GGA-PBEsol gives P substituting for S (site 1 of 3) in HfSnS3Se in Imm2 (1 in 12) (remark: doubtful) a net spin magnetic moment per cell of 0.102 μB and a maximum atom-resolved spin moment of 0.043 μB.
HSE12s gives neutral $\mathrm{v_{O}}$ (next to 1 Fe and 1 Zr) in Sr$_{3}$ZrFe$_{2}$O$_{9}$ in P$\bar{3}$m1 (45-atom supercell) a net spin magnetic moment per cell of 26 μB and a maximum atom-resolved spin moment of 4.140 μB.
SCAN predicts that $\mathrm{Ag_{Mg}}$ in Mg$_{2}$InCr$_{3}$S$_{8}$ in R$\bar{3}$m (1 of 4 replaced) (remark: not the ground state) has a net spin magnetic moment per cell of 17 μB and a maximum atom-resolved spin moment of 2.980 μB.
r2SCAN meta-GGA predicts that $\mathrm{Zr_{Sc}}$ in Sc$_{3}$VO$_{6}$ in R$\bar{3}$ (8.33% Zr doping) has a net spin magnetic moment per cell of 9 μB and a maximum atom-resolved spin moment of 1.991 μB.
r2SCAN+rVV10 predicts that Ta substituting for W (site 2 of 3) in W3MoSe3Te5 in Cm (1 in 6) (remark: doubtful: the moment doesn't fit the electron count, so bands are partly filled on this k-mesh) has a net spin magnetic moment per cell of 0.750 μB and a maximum atom-resolved spin moment of 0.166 μB.
HSE06 hybrid DFT predicts that $\mathrm{W_{Mg}}$ in antifluorite Mg$_{2}$Si (1 of 32 replaced) (remark: doubtful: the moment doesn't fit the electron count, so bands are partly filled on this k-mesh) has a net spin magnetic moment per cell of 0.750 μB and a maximum atom-resolved spin moment of 0.546 μB.
DFT-LDA predicts that $\mathrm{Fe_{Mn}}$ in a sheet of MnS$_{2}$ (25% Fe doping) has a net spin magnetic moment per cell of 8.92 μB and a maximum atom-resolved spin moment of 2.427 μB.
vdW-DF predicts that Co substituting for Cu in SrCuBi in P63/mmc (1 in 8) (remark: doubtful: the moment doesn't fit the electron count, so bands are partly filled on this k-mesh) has a net spin magnetic moment per cell of 1.744 μB and a maximum atom-resolved spin moment of 1.496 μB.
Hartree-Fock predicts that Cr substituting for Ca (10-fold site) in Ca3SiO in Imma (16.7% Cr) (remark: doubtful: the cell isn't fully relaxed) has a net spin magnetic moment per cell of 4 μB and a maximum atom-resolved spin moment of 3.666 μB.
vdW-DF-C09 gives Co substituting for Hf in cotunnite HfO2 in Pnma (12.5% Co) a net spin magnetic moment per cell of 3.013 μB and a maximum atom-resolved spin moment of 2.310 μB.
r2SCAN meta-GGA predicts that neutral $\mathrm{v_{Bi}}$ (site 4 of 4) in GeBi$_{4}$S$_{7}$ in Cm (36-atom supercell) has a net spin magnetic moment per cell of 1 μB and a maximum atom-resolved spin moment of 0.196 μB.
GGA-PBEsol predicts that $\mathrm{Pb_{V}}$ in scheelite ScVO$_{4}$ (25% Pb doping) has a net spin magnetic moment per cell of 0.993 μB and a maximum atom-resolved spin moment of 0.102 μB.
r2SCAN meta-GGA predicts that Rh substituting for Cu in 2H-CuAlO2 in P63/mmc (25% Rh) (remark: doubtful) has a net spin magnetic moment per cell of 0.313 μB and a maximum atom-resolved spin moment of 0.253 μB.
optPBE-vdW predicts that neutral $\mathrm{v_{O}}$ (site 4 of 4) in Rb$_{4}$CuSi$_{2}$O$_{7}$ in P$\bar{1}$ (28-atom supercell) (remark: doubtful: the moment doesn't fit the electron count, so bands are partly filled on this k-mesh) has a net spin magnetic moment per cell of 0.871 μB and a maximum atom-resolved spin moment of 0.245 μB.
r2SCAN+rVV10 gives neutral $\mathrm{v_{Y}}$ (site 2 of 3) in Y$_{6}$ScGaN$_{8}$ in R$\bar{3}$m (48-atom supercell) (remark: doubtful: the moment doesn't fit the electron count, so bands are partly filled on this k-mesh) a net spin magnetic moment per cell of 2.28 μB and a maximum atom-resolved spin moment of 0.313 μB.
r2SCAN meta-GGA gives neutral $\mathrm{v_{Cd}}$ in a sheet of CdAt$_{2}$ (36-atom supercell) a net spin magnetic moment per cell of 2 μB and a maximum atom-resolved spin moment of 0.170 μB.